Simulation summary

diamond cubic silicon (space group No. 227), substitutional niobium atom (Nb_Si), charge 0, spin 1/2, about D2d symmetry, nucleus: Si with 4 Si at 2.35 to 2.36 Å, 3.84 Å from the atom with the most spin, mean of 4 alike; DD-PBE0 on HSE06 geometries (remark: the isotropic part lacks core polarization); isotropic ²⁹Si hyperfine coupling a -1.23 MHz; axial ²⁹Si hyperfine coupling b (A∥ = a + 2b) 0.21 MHz